Calculated properties

Crystal	Symmetry	Method	Remark	E_mix (ref. Ag3TlTiS4 and Au3TlTiS4, both P-43m) [meV per atom]
Ag2AuTlTiS4	P-42m	PET-OMat-S (machine-learned potential)	doubtful: the cell and its end members may not have kept one structure	-1.563
AgAu2TlTiS4	No. 111	vdW-DF-cx	doubtful: the cell and its end members may not have kept one structure	0.437